Ag migration along the Σ5 (310)[001] symmetric tilt grain boundary in fcc Rh | DFT-r2SCAN (remark: this method missed its lab check) | diffusion barrier of the Ag_RhV_Rh pair along [001] 1.40 eV | diffusion barrier of the Ag_RhV_Rh pair along [1-30] 1.44 eV